LiGeNbO5 (space group Pnma) by r2SCAN+rVV10 → net magnetic moment μ 0.0 Bohr magnetons per atom
BiRuO4 (space group P21/c, #14) by r²SCAN → net magnetic moment μ 0.0 Bohr magnetons per atom
Hf4CdC3 (space group P63/mmc) by r²SCAN → net magnetic moment μ 0.0 Bohr magnetons per atom
Ca6MnO8 (space group Fm-3m, #225) by r²SCAN → net magnetic moment μ 0.0 Bohr magnetons per atom
Hf2ZnC (space group Cmcm) by r²SCAN → net magnetic moment μ 0.0 Bohr magnetons per atom
CdNiP2O7 (space group C2, #5) by r2SCAN+U → net magnetic moment μ 0.0 Bohr magnetons per atom
SrMg2Cu9 (space group P63/mmc, #194) by r²SCAN → net magnetic moment μ 0.0 Bohr magnetons per atom
Ba3ZrF10 (space group Cmcm) by r²SCAN → net magnetic moment μ 0.0 Bohr magnetons per atom
ZnGeAsP (space group I212121) by r²SCAN → net magnetic moment μ 0.0 Bohr magnetons per atom
famatinite-type InGa3P4 by r²SCAN → net magnetic moment μ 0.0 Bohr magnetons per atom
ScZr3 (space group Pm-3m, #221) by PBEsol → net magnetic moment μ 0.0 Bohr magnetons per atom
SrAg2Au4 (space group I4/mmm, #139) by r²SCAN → net magnetic moment μ 0.0 Bohr magnetons per atom